Computed values

Mn2Pb3Se2Te3 (R3m) | HSE06 (remark: not the ground state) | calculated bandgap 0.77 eV
rhombohedral Br6GeLi2Sn (R3, #146) | PBEsol | ε(0) 21.6
cubic AgCu4Hf (F-43m, #216) | MACE-MPA-0 (machine-learned potential) | cell volume per atom 14.1 A^3/atom
orthorhombic AsCa2ClMg2S2 (Imm2, #44) | r2SCAN (remark: without LO-TO splitting) | highest optical phonon frequency at Γ 313 cm^-1
Ti3Mn2Fe (P4/mmm) | LDA | electronic density of states near the Fermi level (within about 0.2 eV) 0.904 states/eV per atom | highest spin moment of any atom 0.000 μB
BaTiP2O8 (P-3m1) | r2SCAN | cell volume per atom 14.1 A^3/atom
InGaB2N4 (Amm2), +3.6% uniaxial strain along [010] | r2SCAN | cell volume per atom 9.5 A^3/atom
NaLuP2O6 (R3) | GAM | average ε∞ 3.659 | long-wavelength refractive index n∞ averaged over polarisation directions 1.913